Calculated properties

Compound & Symmetry & System & Functional & Remark & Highest optical phonon frequency at Γ [cm-1] \\
\hline
rhombohedral Hg$_{3}$S$_{2}$Te & R3m & - & r2SCAN & without LO-TO splitting & 267 \\
Sn2Cd2STe2Se & Pm & on the lattice of Sn2Ge2STe2Se & rVV10 & without LO-TO splitting & 187 \\
trigonal WSiGe & P3$_{2}$12 & - & HSE06 & without LO-TO splitting & 370 \\
Ga7As4Sb3 & R3m & at 4 GPa & PBEsol & without LO-TO splitting & 272 \\
rhombohedral rhenium diboride (ReB$_{2}$) & R$\bar{3}$m & - & PET-OMAD-S (machine-learned potential) & without LO-TO splitting & 930 \\
rhombohedral Cd$_{3}$HgS$_{3}$Te & R3m & - & LC-ωPBE & without LO-TO splitting & 289 \\
orthorhombic Na$_{2}$CdCl$_{4}$ & Cmmm & - & r2SCAN & without LO-TO splitting & 220 \\
cubic Ba$_{2}$IrO$_{6}$ & Fm$\bar{3}$m & - & MACE-MPA-0 (machine-learned potential) & without LO-TO splitting & 688 \\